Simulation summary

At the r²SCAN level, barium platinum zinc arsenide (Ba₂Pt₄ZnAs₃) (P4̄m2) shows an E_form of -0.83 eV atom⁻¹.